First-principles data

Q: What does ωB97M-V//ωB97X-D3(BJ) give for the splitting of gaseous RhS⁻ into a neutral rhodium atom and a singly charged sulfur anion (remark: not checked against measurements; a ground state's spin is unsure; an atom's spin-orbit lowering may be too small)?
A: The dissociation energy D_0 is 3.05 eV.

Q: What does r²SCAN+rVV10 give for pyridine adsorbed on bare Rh(111) (coverage 1.01 per nm², intact) (remark: this method missed its lab check)?
A: The adsorption energy, defined as E(adsorbate/surface) − E(surface) − E(free adsorbate) is -2.71 eV.

Task: estimate the rev-vdW-DF2 result for one antimony atom on an unsupported, defect-free monolayer of 1H-NbS<sub>2</sub> (remark: the same calculation in r2SCAN+rVV10 missed its lab check).
Answer: adsorption energy at the most stable site, relative to the isolated atom (positive = bound) 2.94 eV, transition-state energy for penetration relative to the free atom 2.11 eV, energy at the most stable site relative to bulk Sb -0.02 eV and saddle-point energy for Sb permeation through the sheet, relative to bulk Sb 5.03 eV

Task: estimate the r²SCAN+rVV10 result for wurtzite-structure GaN with 16.7% of its cation sites occupied by B ((0001) film, +3% biaxial strain, one Ga<sub>40</sub>B<sub>8</sub>N<sub>48</sub> SQS, single-domain).
Answer: clamped-ion e33 -0.75 C/m², e33^int 1.85 C/m² and clamped-ion component C33 of the elastic tensor 481 GPa

Q: What does r²SCAN+rVV10 give for rutile TiO2 with 2 Y for Ti and 1 O vacancy in 8 formula units (lowest arrangement found, stress-free, space group Imm2) (remark: not checked against measurements)?
A: The average Ti–ligand bond length is 1.905 Å, the shortest bond distance involving titanium is 1.763 Å, the effective number of nearest neighbors around Ti is 4.9, the maximum Ti displacement from the ideal position is 0.45 Å, the average Y–ligand bond length is 2.239 Å and the shortest bond distance involving yttrium is 2.201 Å.

Q: What does rev-vdW-DF2//r²SCAN+rVV10 give for fluorinated bixbyite In<sub>2</sub>O<sub>3</sub>(111) with 3.4 μ-F per nm², after each of 1.1 O per nm² was exchanged for 2 F (cell area 1.78 nm²)?
A: The vacuum level offset between the modified and unmodified surfaces (modified minus unmodified), referenced to the bulk-like region of the slab is 0.03 eV.

Q: What does r²SCAN+rVV10 give for a substitutional In impurity at the B site in hexagonal boron nitride (remark: this charge state isn't settled)?
A: The minimum In–N interatomic distance in charge state +2 is 2.06 Å and the off-center displacement of In (charge state +2) is 1.34 Å.

Task: estimate the detailed balance with unit sticking on optB88-vdW//rev-vdW-DF2 result for CH<sub>3</sub>F/IrSi(011), Si-terminated, axes b < a < c (remark: the same calculation in rev-vdW-DF2 missed its lab check on binding energies).
Answer: log10 of the rate constant for desorption in s⁻¹ at 200 °C 11.4, log10 of the rate constant for desorption in s⁻¹ at 300 °C 11.9 and log10 of the rate constant for desorption in s⁻¹ at 400 °C 12.2

Task: estimate the transition-state theory on r²SCAN+rVV10 (no better than guessing on published processes) result for the initial uptake of tetrakis(dimethylamido)hafnium after the inhibitor butanoic acid (100 Pa; a layer with a one-molecule gap in each cell wherever it stays) on bare W(110) versus amorphous Si3N4 with 4.3 NH2 and 4.3 NH per nm² (precursor at 10 Pa) (remark: this method missed its lab check on sticking probabilities; first steps on ideal surfaces, not a film's selectivity; one patch of a glass that a learned potential made; the slab has a lower form; this approach missed its lab check on selectivity; uptake on Si3N4 is rough; uptake on W(110) is rough).
Answer: log10 of the uptake rate ratio of W(110) to Si<sub>3</sub>N<sub>4</sub> at 150 °C 24.4, log10 of the uptake rate ratio of W(110) to Si<sub>3</sub>N<sub>4</sub> at 250 °C 19.9 and log10 of the uptake rate ratio of W(110) to Si<sub>3</sub>N<sub>4</sub> at 350 °C 16.7

Task: estimate the LAK on r²SCAN geometries result for an In atom (neighbours O at 2.06, 2.13, 2.14, 2.19 and 2.24 Å; nearest metal Zn at 2.99 Å; 4.34 Å from the defect) at an O vacancy holding two H (charge +1; as two H on metals; the missing O was bonded to 1 In, 1 Ga and 2 Zn; nearest metals In at 1.8 Å, Zn at 2.2 Å, Zn at 2.2 Å, Ga at 2.3 Å and Zn at 3.5 Å) in In-Ga-Zn oxide (amorphous, 2:1:1 metal atomic ratio) (remark: a learned potential made the glass; the structure isn't a minimum in HSE06; the isotropic part lacks core polarization; this form is never the stable one in HSE06).
Answer: A<sub>iso</sub>(¹¹⁵In) -36.2 MHz, ¹¹⁵In hyperfine coupling tensor principal component (smallest in magnitude) -34.8 MHz, principal ¹¹⁵In hyperfine coupling constant of intermediate magnitude -36.6 MHz and principal ¹¹⁵In hyperfine coupling constant of greatest magnitude -37.2 MHz

Q: What does HSE06 ΔSCF on r²SCAN+rVV10 geometries give for a Ta atom (in Cl3H2NTa; bonded to N and 3 Cl, and to N of the surface) of the adsorbed product of the step N-TaCl4* + NH3 → N-TaCl3(NH2)* + HCl (earlier: TaCl5 binds at N-H and loses Cl as HCl) on β-Si<sub>3</sub>N<sub>4</sub>(0001) surface with 6.0 NH<sub>2</sub> and 6.0 NH groups per nm² (areal coverage of 0.67 per square nanometer) (remark: not checked against measurements; the product may have lower forms; less sure for a transition metal in a compound)?
A: The Ta 4f7/2 core-level shift with respect to Ta bound to 5 Cl atoms in gaseous TaCl<sub>5</sub> is -4.75 eV.

Q: What does DFT (r2SCAN) give for interstitial oxygen in amorphous indium gallium zinc oxide (In:Ga:Zn = 5:1:3) (charge 0, as a peroxide ion, with O bonded to In at 2.15 Å, In at 2.15 Å, Ga at 2.33 Å, and O bonded to Ga at 1.91 Å, In at 2.51 Å) (remark: a learned potential made the glass)?
A: The oxygen–oxygen bond length is 1.492 Å, the highest harmonic LVM wavenumber of the defect in a rigid host is 870 cm⁻¹ and the average partial charge of that oxygen from Bader analysis is -0.71 e.

Q: What does rev-vdW-DF2//r²SCAN+rVV10 give for the reaction Al* + 3 F* + Hacac(g) → Al vacancy + AlF2(acac)(g) + HF(g) at a top Al atom (originally bonded to 2 O and 2 F) on amorphous Al2O3 with 7.2 F per nm² (1.11 nm² cell) (remark: r2SCAN+rVV10 missed its lab check on which materials etch; one patch of a glass that a learned potential made; the surface is metastable, as it has a lower form)?
A: The overall ΔE per removed atom is 1.72 eV.

Task: estimate the DFT (r2SCAN) result for Ge (germanium) (Fd-3m) (under (111)[-1-12] shear, all other stress components relaxed).
Answer: strain energy at 21% shear strain 152.2 meV per atom

Q: What does a mean-field microkinetic model on r²SCAN+rVV10//rev-vdW-DF2 (worse than guessing on published processes) give for thermal ALD of Mo on Mo(110) from Mo(PhEt)2, then CH3CH2OH (doses: 10 Pa for 2 s then 100 Pa for 10 s, with 5 s purges, PhEt: ethylbenzene) (remark: this model missed its lab check; the model has no sink for the precursor's carbon, so any that stays limits growth; no growth of Mo, with solid C favoured; that may be false, as this functional puts deposition too far uphill)?
A: The net Mo gain per ALD cycle at a substrate temperature of 200 °C is 0.00 atoms/nm², the net Mo gain per ALD cycle at a substrate temperature of 300 °C is 0.00 atoms/nm² and the net Mo gain per ALD cycle at a substrate temperature of 400 °C is 0.00 atoms/nm².

Task: estimate the ωB97M(2)//PBE0-D3(BJ) result for the gas-phase reaction Hf(SiMe3)(OMe)3 → Hf(OMe)3 + SiMe3 (remark: not checked against measurements).
Answer: ΔH<sub>diss</sub>(298 K) of the bond 266.5 kJ mol⁻¹